compound  space group  case  method  result
MoSi₂  I4/mmm, #139  cleavage along a (001) plane doped with Al at Si sites, C11b, Al areal density 2.44 atoms/nm², i.e. 1 per 4 primitive cells of the cleavage plane, no net charge, cleavage between layers separated by 1.33 Å, symmetric Si termination  r²SCAN  decohesion energy without relaxation at a separation of 2.2 Å beyond the equilibrium interplanar spacing 4.604 J/m²; ideal work of separation (rigid, fully separated) 5.003 J/m²
Cu  Fm3̄m, #225  cleavage along a (100) plane doped with Ti at Cu sites, 3.92 Ti atoms/nm² (1 per 4 primitive surface cells), charge-neutral supercell, cleaved between atomic layers 1.79 Å apart  r²SCAN  ideal work of separation (rigid, fully separated) 3.709 J/m²